DFT results

r2SCAN ΔSCF on HSE06 geometries run on coherent epitaxial film of In0.5Al0.5As on the (001) surface of In0.5Ga0.5As, In atom (bonded to 4 As at 2.62 Å; 8.1 Å into the In0.5Ga0.5As from the interface) in a stack (remark: atoms' shifts narrowly missed their lab check; one small model of the interface; the alloy is an ordered stand-in) finished: In 3d binding energy shift relative to the average inside the In0.5Ga0.5As layer = 0.00 eV